First-principles data

amorphous Si50Y32Al18 oxide | r²SCAN with HSE06's shift (remark: a learned potential made the glass) | computed Tauc-plot optical bandgap 6.40 eV | index of refraction at 633 nm 1.692